DFT results

With PBEsol, we obtain for a (0001)-oriented beta-silicon nitride surface [P6_3/m] (4.4 Å film) a mean nearest-neighbour (NN) spacing of 1.670 Å, a film thickness t from the outermost nuclear positions of 3.616 Å and a separation of the closest pair of atoms of 1.613 Å.